Computed values

1. GaAs (F4̄3m), screw-oriented perfect dislocation, Burgers vector 1/2⟨110⟩, line along ⟨110⟩, core structure: shuffle set, in the middle of a six-membered ring, dipole array with cores 20 Å apart: DFT (r2SCAN) (remark: not checked against measurements) shortest Ga-As bond length at the dislocation core 2.38 angstrom, upper limit of the gallium–arsenic bond lengths at the core 2.71 angstrom